When MgAl2GeN4 (space group I-42m) is calculated with TPSS, the electron effective mass is 0.33 electron masses.
When AgAlSiS4 (space group I-4) is calculated with PET-OMAD-S (machine-learned potential), the volume is 20.6 Å³ per atom.
When TaCu₃S₂Te₂ (space group Cmm2) is calculated with DFT (LDA), the electron effective mass is 0.94 electron masses.
When V (vanadium metal) (space group Fddd) is calculated with vdW-DF-cx, the density of states within about 0.2 eV of the Fermi level is 1.325 states/eV per atom and the mean Fermi velocity is 3.928 10⁵ m/s.